First-principles data

BAl<sub>2</sub>P<sub>2</sub>Sb (P3m1, trigonal)
functional: DFT-PBEsol
softest optical mode frequency at q = 0 (negative if unstable): 78.71 cm-1
average lattice thermal conductivity at 300 K: 53.92 W/m-K
lattice thermal conductivity κ<sub>⊥</sub> (normal to c) at 300 K: 63.90 W/m-K
c-axis lattice thermal conductivity at 300 K: 33.97 W/m-K
κ<sub>l</sub>,avg (300 K, no isotope scattering): 55.22 W/m-K

Ta<sub>2</sub>PtCu<sub>3</sub> (R-3m, rhombohedral)
functional: EAM (force field)
softest optical mode frequency at q = 0 (negative if unstable): 23.80 cm-1

Sr2OIBr (Ima2), +0.75% biaxial strain in the (100) plane
functional: DFT-r2SCAN
softest optical mode frequency at q = 0 (negative if unstable): 34.79 cm-1
ε<sub>∞</sub> (isotropic average): 3.363
direction-averaged n(0): 1.834

fluorite ThO<sub>2</sub>, pressurized to 12 GPa
functional: DFT-PBEsol
softest optical mode frequency at q = 0 (negative if unstable): 326.7 cm-1
average lattice thermal conductivity at 300 K: 36.27 W/m-K
κ<sub>l</sub>,avg (300 K, no isotope scattering): 36.31 W/m-K
expt.: ThO2 (Fm-3m) at ambient pressure: thermal conductivity = 0.126 W/(cm K) (ceramic, 342.1 K, hot pressed, bulk density 9.58 g/cm3, platinum alloy glaze)

NaAgCdGeSe4 (I-4), -0.5% uniaxial strain along [100]
functional: DFT-r2SCAN
softest optical mode frequency at q = 0 (negative if unstable): 28.05 cm-1

SrOBr (C2/m), at 3 GPa
functional: PET-MAD-S 1.6+D3(BJ) (machine-learned potential)
softest optical mode frequency at q = 0 (negative if unstable): 84.12 cm-1

YTlSe<sub>2</sub> (P6<sub>3</sub>/mmc, hexagonal), (0001) biaxial strain, ε = +1%
functional: DFT-PBEsol
softest optical mode frequency at q = 0 (negative if unstable): 35.49 cm-1
ε<sub>∞</sub> (isotropic average): 8.486
direction-averaged n(0): 2.913
optical birefringence (extraordinary minus ordinary): 0.139

NbS<sub>2</sub>Br<sub>2</sub> (P-1, triclinic)
functional: SevenNet-l3i5+D3(BJ) (machine-learned potential)
softest optical mode frequency at q = 0 (negative if unstable): 60.43 cm-1

Ruddlesden-Popper Ba2SnO4 (I4/mmm), +3% uniaxial strain along [100]
functional: DFT-r2SCAN
softest optical mode frequency at q = 0 (negative if unstable): 86.00 cm-1
average lattice thermal conductivity at 300 K: 4.963 W/m-K
lattice thermal conductivity κ<sub>⊥</sub> (normal to c) at 300 K: 5.335 W/m-K
c-axis lattice thermal conductivity at 300 K: 4.220 W/m-K
κ<sub>l</sub>,avg (300 K, no isotope scattering): 4.984 W/m-K

MgSc<sub>2</sub>InN (P4/mmm, tetragonal)
functional: N12
softest optical mode frequency at q = 0 (negative if unstable): 152.1 cm-1

IrCu2 (P-62m)
functional: MACE-MPA-0 (machine-learned potential)
softest optical mode frequency at q = 0 (negative if unstable): -30.30 cm-1

PtTe<sub>5</sub> (P2/m, monoclinic), +3.38% [010]/[100] shear strain
functional: DFT-HSE06
softest optical mode frequency at q = 0 (negative if unstable): 23.86 cm-1